Computed values

compound, symmetry, case, theory, remark, result
TaSiTe, P4/nmm, "Se replacing Te, sublattice concentration 1/8", HSE, -, density of states within about 0.4 eV of the Fermi energy 0.349 states/eV per atom
PrCoGe, P4/nmm, "(100) facet, t_film = 4.1 Å", PBEsol+SOC, "doubtful: the cells may be in different spin or electronic states, so their differences needn't come from the stated change", total magnetic moment per atom 0.65 μB per atom
ScPdIn2, -, "(001) surface slab, film thickness ~11 Å, plane indexed on the ordered lattice, Al replacing the outermost In atoms", BEEF-vdW, -, density of states within about 0.2 eV of the Fermi energy 0.649 states/eV per atom
LaCuO3, Pbcm, "(110) facet, t_film = 7.6 Å", vdW-DF-C09, doubtful: it includes the strain energy of another functional's geometry, surface energy σ 1.37 J/m²
Rb2NaMnF6, -, "(100) surface slab, ca. 12 Å thick, outermost fluorine exchanged for bromine", HSE12, -, calculated bandgap energy 0.00 eV
calcium tungsten oxide, I4_1/a, "(101) facet, t_film = 4.7 Å", vdW-DF-C09, -, electron affinity (EA) 1.90 eV
MgAgZn2Se4, I-42m, "neutral interstitial Ar, 32-atom supercell", HSE, "doubtful: the cells may differ in a second way, such as a distortion that only some of them made, so their differences needn't come from the stated change", density of states within about 0.4 eV of the Fermi energy 0.298 states/eV per atom
CoMn2TiO6, R3, "Sn replacing Mn (site 1 of 2), sublattice concentration 1/8", N12, -, calculated occupied-unoccupied gap 0.000 eV
Ca2Zn3InGa4, P-4m2, "neutral Ga antisite on the Zn site (8-fold site), 30-atom supercell", HSE, -, density of states within about 0.4 eV of the Fermi energy 0.247 states/eV per atom
Ti4CuBi2, I4/mcm, "(101) facet, t_film = 10.9 Å", r2SCAN+SOC, -, work function Φ 3.77 eV
silicon, C2/m, "(100) facet, H-passivated thin film, t = 12.0 Å", DFT-LDA, -, electron affinity (EA) 3.82 eV
BaSrCuSb, F-43m, -, GGA-PBEsol, -, strong optical absorption onset E_onset at 10 μm⁻¹ 0.562 eV; reflectance at 589 nm 49.48 %; refractive index at 589 nm 3.576; k (589 nm) 2.716; refractive index at 193 nm 0.753; k (193 nm) 1.585
Ba2CuWO6, I4/mmm, "neutral F interstitial, 30-atom cell", r²SCAN, -, net spin magnetisation per cell 2 Bohr magnetons; maximum site-projected spin moment 0.557 Bohr magnetons
ScZrPd4Ga2, P-6m2, "Au replacing Pd (next to 3 Ga, 4 Pd, 3 Sc and 1 Zr), sublattice concentration 1/16", HSE, -, density of states within about 0.4 eV of the Fermi energy 0.455 states/eV per atom
Ca12Sn3SiO4, P4/mmm, -, GGA-PBEsol, doubtful: the cell and its end members may not have kept one structure, Ca3SiO–Ca3SnO mixing energy (Pnma endmembers as reference) 2.840 meV/atom
FeNi3S4, P-43m, "neutral missing Fe atom, 32-atom supercell", r²SCAN, doubtful, density of states within about 0.4 eV of the Fermi energy 0.610 states/eV per atom; near-E_F spin polarization 43.46 %; net spin magnetisation per cell 4.011 Bohr magnetons; maximum site-projected spin moment 2.334 Bohr magnetons